Simulation summary

formula, theory, remark, result
Ge2As3Se5 (amorphous), r2SCAN+rVV10, a learned potential made the glass, theoretical tail-to-tail band gap 1.31 eV
a-InGaZnO_x (In:Ga:Zn = 4:2:3), TASK, "a learned potential made the glass; this method's gaps are too narrow, to judge by measurements; larger cells give narrower gaps", theoretical band gap counting localised tail states as part of the bands 2.06 eV
amorphous InGaZnO4 of low density (5.24 g/cm³), G₀W₀@r2SCAN, a learned potential made the glass; larger cells give narrower gaps, theoretical band gap counting localised tail states as part of the bands 3.08 eV
amorphous In-Ga-Zn oxide (In:Ga:Zn = 1:3:6), DD-RSH-CAM (Thomas-Fermi range), "a learned potential made the glass; this method's gaps are too wide, to judge by measurements; larger cells give narrower gaps", theoretical band gap counting localised tail states as part of the bands 4.53 eV